{"compound": "bare (001) surface of monoclinic WO₃", "system": "reaction NH3 → NH2* + H* (dissociative adsorption), 1.08 nm² cell", "method": "r2SCAN+rVV10", "remark": "the saddle may be that of another motion", "transition-state Bader charge of the reacting W atom [e]": 3.15, "transition-state Bader charge of the reacting O atom [e]": -1.10, "transition-state Bader charge of the reacting N atom [e]": -1.17, "transition-state Bader charge of the reacting H atom [e]": 0.62}